Calculated properties

Formula  Symmetry  System  Method  Net magnetic moment [μB per atom]
CeCoSi  P4/nmm  +1.5% uniaxial strain along [001]  LDA (VWN)  0.00